DFT results

Task: estimate the HSE06 result for interstitial O near the interface of SiO2 on the polar faces of 4H-SiC (0.3 Å into the 4H-SiC from interface 1, the Si face, (0001), of 4H-SiC against SiO2, bonded to 1 C + 1 Si at charge 0, bonded to 4 Si at charge -2) (remark: one site in one model; shallow levels aren't counted).
Answer: stable charge across the gap of 4H-SiC 0.00 e